According to HSE06, a P-on-Si substitution (P_Si) in quartz (silicon dioxide) (P3_221) (charge 0, spin 1/2, about C2 symmetry, nucleus: O with 2 Si at 1.61 to 1.62 Å, 4.09 Å from the atom with the most spin, mean of 2 alike) (remark: this charge is never the stable one) has an isotropic ¹⁷O hyperfine coupling a of -4.95 MHz, an axial ¹⁷O hyperfine coupling b (A∥ = a + 2b) of -1.80 MHz, a quadrupole coupling eQVzz/h of ¹⁷O of -5.04 MHz, a field-gradient asymmetry η of 0.28, a net spin on the atom (in its Voronoi cell) of 0.010 electrons and a net s spin on the atom (in its PAW sphere) of 0.001 electrons.

According to HSE06, C on O's site in monoclinic HfO2 (P21/c) (charge +1, spin 1/2, on the O site with 3 Hf at a mean 2.08 Å, about C1 symmetry, nucleus: O with 3 Hf at 2.05 to 2.13 Å, 2.72 Å from the atom with the most spin) has an isotropic ¹⁷O hyperfine coupling a of -8.25 MHz, an axial ¹⁷O hyperfine coupling b (A∥ = a + 2b) of -4.09 MHz, a net spin on the atom (in its Voronoi cell) of 0.031 electrons, a net s spin on the atom (in its PAW sphere) of 0.001 electrons and a net p spin on the atom (in its PAW sphere) of 0.019 electrons.

At the DD-PBE0 on HSE06 geometries level, a Ti vacancy (V_Ti) in rutile (titania) (charge -3, spin 1/2, about C1 symmetry, nucleus: O with 3 Ti at 1.93 to 2.01 Å, 2.66 Å from the atom with the most spin) (remark: this charge is never the stable one) shows an isotropic ¹⁷O hyperfine coupling a of -4.45 MHz, an axial ¹⁷O hyperfine coupling b (A∥ = a + 2b) of -4.35 MHz and a net spin on the atom (in its Voronoi cell) of 0.024 electrons.

At the r2SCAN on HSE06 geometries level, C on O's site next to a vacancy of O in HfZrO4 (Pc) (polar orthorhombic phase, Hf and Zr in alternate (001) planes, charge -1, spin 1/2, on the O site with 1 Hf and 2 Zr at a mean 2.11 Å and the O site with 2 Hf and 2 Zr at a mean 2.19 Å, about C1 symmetry, nucleus: O with 2 Zr at 2.06 to 2.20 Å and 1 Hf at 2.09 Å, 3.73 Å from the atom with the most spin) (remark: this charge is never the stable one; in a test radical the isotropic part was over 25% off the all-electron value) shows an isotropic ¹⁷O hyperfine coupling a of -8.40 MHz and an axial ¹⁷O hyperfine coupling b (A∥ = a + 2b) of -2.69 MHz.